Q: What does r2SCAN+rVV10 give for a surface Mo atom (bonded to 10 Mo, and to P of the adsorbate; level with the adsorbate-free surface's top heavy atom; one of 2 alike) beside reacted PCl3 (split into P (on Mo) and 3 × Cl (on Mo)) on adsorbate-free Mo(110) (surface coverage 0.89 nm⁻²) (remark: other products may be lower)?
A: The shortest Mo-Mo bond distance is 2.65 Å, the largest bond length d(Mo–Mo) is 3.29 Å and the interatomic distance of the Mo-P bond (substrate to adsorbate) is 2.37 Å.